Compound  Symmetry  Case  experimental value  Theory  Remark  Result
monoclinic CrCsS7Sb2  C2, monoclinic  120° spiral magnetic order  -  r²SCAN  -  largest spin moment on one atom 2.763 μB; energy relative to the parallel start 0.219 meV per Cr atom
Ca2BiInS5  Cmc21  at 4 GPa  -  r²SCAN  -  calculated band gap 1.92 eV
monoclinic ordered RbKZnSi0.5Ge0.5  Cm, monoclinic  Cm configuration, 67% heteroatomic pairs  -  GGA-PBEsol  -  hole mass (harmonic mean over directions) 1.091 m_e; energy relative to the Amm2 order 0.078 meV/atom
rhombohedral F6IRb  R-3m, rhombohedral  -  -  GGA-PBEsol  -  energy of formation -2.04 eV/atom
tetragonal Cu2O2Sr  I41/amd, tetragonal  (100) in-plane biaxial strain of -2%  unstrained Cu2O2Sr (I41/amd): band gap 3.3 eV (298 K)  r²SCAN  -  calculated smallest direct gap 2.082 eV
hexagonal Cl2HY  P63/mmc, hexagonal  uniaxial [1-100] strain of +1%, laterally clamped  -  r2SCAN+D3(BJ)  -  hole mass (harmonic mean over directions) 2.131 m_e; energy relative to the unstrained cell 0.697 meV/atom; uniaxial stress, positive in tension 1.127 GPa
rhombohedral Cu3Ru2  R-3m, rhombohedral  -  -  PET-OMat-S (machine-learned potential)  -  lowest optical phonon at the zone centre (negative if imaginary) 67.35 cm⁻¹
tetragonal ordered Cd0.6Zn0.4S0.6Te0.4  I-4m2, tetragonal  -  -  GGA-PBEsol  -  energy of formation -0.51 eV/atom
Co8TiMn3Ga4  Pm-3m  -  -  r²SCAN  -  energy of formation -0.31 eV/atom
rhombohedral GeMo3Nb3Sn  R3, rhombohedral  -  -  r²SCAN  -  density of states within about 0.2 eV of the Fermi level 0.381 states/eV per atom; shear modulus (Hill average) 107.0 GPa; Young's modulus (Hill average) 274.1 GPa; elastic constant C11 347.8 GPa; elastic constant C12 135.1 GPa; elastic constant C13 146.6 GPa
monoclinic C6H4ClNO  P21, monoclinic  1 GPa  -  HSE06+D3(BJ)  -  calculated band gap 2.59 eV
monoclinic HfMo2S8Sn  P2/m, monoclinic  4 GPa  -  LDA  -  density of states within about 0.4 eV of the Fermi level 0.324 states/eV per atom
C10H5ClSe3  P-1  -  -  r2SCAN+D3(BJ)  -  density 2.479 g/cm³; mean distance to the nearest neighbour 1.315 Å; lattice constant a 3.961 Å; lattice constant b 7.492 Å; lattice constant c 18.05 Å; mean distance from the Se site to its first shell of neighbours 1.826 Å
monoclinic C8H8BrNO2  P21, monoclinic  strained +4.5% in shear between [100] and [010]  -  PET-OMat-S+D3(BJ) (machine-learned potential)  -  energy relative to the unstrained cell 0.320 meV/atom; shear stress 0.287 GPa
LaLi2BiS4  P2/m  -  -  r²SCAN  -  calculated smallest direct gap 2.657 eV
orthorhombic NO3Sr2Ta  Immm, orthorhombic  8 GPa  -  GLLB-SC  doubtful  hole mass (harmonic mean over directions) 0.416 m_e